First-principles data

superfluorous phase B (Mg10Si3O14F4); r2SCAN; percentage change in lattice constant a for a volume change of 1%: 0.35; per cent change in b-axis length for a unit-cell volume change of 1 per cent: 0.33; percentage change in lattice constant c for a volume change of 1%: 0.32